Q: What does r2SCAN+SOC give for electron carriers in KLi₃PbO₄ in P1̄?
A: The Seebeck coefficient at 300 K (doping 1e+18 per cm³) is -411 μV/K, the Seebeck coefficient at 300 K (doping 1e+19 per cm³) is -220 μV/K and the Seebeck coefficient at 300 K (doping 1e+20 per cm³) is -74 μV/K.

Task: estimate the r²SCAN result for Ba₃BP₃O₁₂ in Ibca.
Answer: isochoric specific heat at 298 K 0.438 J/(g K)